[RPBE on rescaled r²SCAN geometries] ZrSi2 (Cmcm, #63), free-standing [001] nanowire (d = 1.56 nm), 42 atoms per repeat, as Zr14Si28, 300 K, current along the wire (remark: not checked against measurements; partly reconstructed from the ideal cut): ballistic conductance (Fermi level shifted by -0.2 eV) = 4.38 G₀, ballistic conductance (Fermi level shifted by -0.1 eV) = 6.08 G₀, ballistic conductance (Fermi level shifted by +0.1 eV) = 7.31 G₀, ballistic conductance (Fermi level shifted by +0.2 eV) = 5.38 G₀
[RPBE on rescaled r²SCAN geometries] Al3Zr (I4/mmm, #139), free-standing [110] nanowire (d = 0.79 nm), D023 structure, 16 atoms per repeat, as Al12Zr4, 300 K, current along the wire (remark: not checked against measurements; very sensitive to the Fermi level; run without spin, though it may be magnetic): ballistic conductance = 2.66 G₀, ballistic conductance per cross-sectional area = 0.414 ×10¹⁵ S/m², ratio to the bulk's ballistic conductance per area = 0.981, ratio to the bulk's conductivity (at the same constant relaxation time) = 0.399